Simulation summary

formula & theory & remark & result \\
\hline
HfYSiOx glass (Hf:Y:Si = 50:26:24) & r²SCAN+rVV10 & a learned potential made the glass; this method failed its lab check; its conductivities tend to be low & Allen-Feldman thermal conductivity at 300 K 0.748 W m-1 K-1; α(300 K) 0.319 mm²/s \\
amorphous Ti45Ta38Ba17 oxide & r²SCAN+rVV10 & a learned potential made the glass & harmonic vibrational heat capacity per unit mass at 100 K 0.165 J/g·K; harmonic vibrational heat capacity per unit mass at 150 K 0.243 J/g·K; harmonic vibrational heat capacity per unit mass at 200 K 0.304 J/g·K; harmonic vibrational heat capacity per unit mass at 250 K 0.350 J/g·K; harmonic vibrational heat capacity per unit mass at 300 K 0.385 J/g·K; harmonic vibrational heat capacity per unit mass at 400 K 0.430 J/g·K \\
amorphous In92Sn8 oxide & r²SCAN+rVV10 & a learned potential made the glass; this method failed its lab check; its conductivities tend to be low & Allen-Feldman thermal conductivity at 300 K 0.818 W m-1 K-1; α(300 K) 0.329 mm²/s \\
amorphous Si55Zn34P11 oxide & r2SCAN meta-GGA & a learned potential made the glass & static relative permittivity 5.704 \\
amorphous La60Al33Sc7 oxynitride with 43% N & r2SCAN meta-GGA & a learned potential made the glass & static relative permittivity 24.252 \\
amorphous Co65Fe25B10 & r2SCAN meta-GGA & a learned potential made the glass; some cells are partly ordered; this method failed its lab check & κ_lat at T = 300 K 0.98 W m-1 K-1 \\
As–Sb–Se glass (39 at.% As, 7 at.% Sb and 54 at.% Se) & HSE06 hybrid DFT & a learned potential made the glass & computed Eg excluding tail states 2.094 eV \\
amorphous Hf55Si26Al19 oxide & r²SCAN+rVV10 & a learned potential made the glass & glass-limit thermal conductivity at 300 K from Cahill's formula 0.93 W m-1 K-1; Cahill-Pohl minimum thermal conductivity at high temperature 1.0 W m-1 K-1; longitudinal sound velocity vl 4.90 km/s; transverse sound velocity vt 2.60 km/s \\
Al-Hf-La-O-N glass (cation ratio Al:Hf:La = 56:29:15, N/(N+O) = 0.13) & r²SCAN+rVV10 & a learned potential made the glass & mass per unit volume 5.90 g/cm³ \\
LaSiHfAlOx glass (La:Si:Hf:Al = 62:23:9:6) & r²SCAN+rVV10 & a learned potential made the glass & mass per unit volume 5.65 g/cm³ \\
In-Zn-Ga-O glass (cation ratio In:Zn:Ga = 55:39:6) & r²SCAN+rVV10 & a learned potential made the glass & high-frequency dielectric constant ε∞ 4.46; static relative permittivity 14.2 \\
hafnium tantalum silicon oxide glass (Ta/(Hf+Ta+Si) = 0.12, Si/(Hf+Ta+Si) = 0.09) & r2SCAN meta-GGA & a learned potential made the glass & static relative permittivity 17.349 \\